{"formula": "bismuth(III) oxide", "sg": "P31c, No. 159", "xc": "MVS", "calculated band gap [eV]": 2.21, "experiment": "Bi2O3 (phase not stated): band gap 2.8 eV (300 K, direct)"}